monolayer GaSe on a polar monolayer of α-In2Se3-type Al2Se3, 1×1 on 1×1 cells, the polar layer strained to fit, as the polar layer's dipole switches from away from GaSe to toward it; rev-vdW-DF2 (remark: not checked against measurements); change in electrostatic potential difference (top vacuum minus bottom vacuum) 3.367 V; conduction-band offset shift Δ[Ec(GaSe) − Ec(polar layer)] -1.680 eV; variation of the average electric potential at the GaSe atomic positions, measured from the corresponding polar-layer average 1.648 V